Calculated properties

formula; symmetry; theory; electron DOS effective mass [mₑ]; Nc at 300 K [per cm³]; energy separation between the two lowest conduction bands [eV]; effective hole mass [mₑ]; effective hole mass for density of states calculations [mₑ]; 300 K effective density of valence-band states NV [per cm³]
monoclinic ZrTiNi2Sn2; Pm; r2SCAN meta-GGA; 1.9; 6.4e+19; 0.00; 1.1; 3.7; 1.8e+20